Simulation summary

DFT (r2SCAN) run on AlWCAs (P3m1) finished: resistivity times mean free path, ρλ (in the basal plane) = 13.99 10⁻¹⁶ Ω m², resistivity times mean free path, ρλ (along c) = 4.737 10⁻¹⁶ Ω m²
DFT (PBEsol) run on Li3In2 (R-3m, No. 166) finished: resistivity times mean free path, ρλ (along c) = 21.81 10⁻¹⁶ Ω m²
mBJ run on GaAl3N4 (P3m1, No. 156) finished: hole mass (harmonic mean over directions) = 0.801 m_e
PBEsol on HSE06 bands + spin-orbit coupling run on AlBP2 (R3m, No. 160) (remark: doubtful) finished: hole mobility at 300 K (mean over directions) = 270.4 cm²/(V s), hole mobility at 300 K (in the basal plane) = 362.6 cm²/(V s), hole mobility at 300 K (along c) = 85.94 cm²/(V s)
DFT (r2SCAN) run on GeSi3 (P3m1) finished: lattice constant a = 3.866 Å, lattice constant c = 6.391 Å, density = 3.150 g/cm³, mean distance to the nearest neighbour = 2.369 Å, shortest distance from Ge to its first shell of neighbours = 2.382 Å, longest distance from Ge to its first shell of neighbours = 2.414 Å
DFT (PBEsol) run on Si2GeSn (Pmm2, No. 25) finished: lowest optical phonon at the zone centre (negative if imaginary) = 71.84 cm⁻¹
PET-OMAD-S (machine-learned potential) run on Hf2Ni2SnGe (P-4m2, No. 115) finished: volume = 17.3 Å³/atom
DFT (PBEsol) run on TaSiC2 (P3m1, No. 156) finished: volume = 12.1 Å³/atom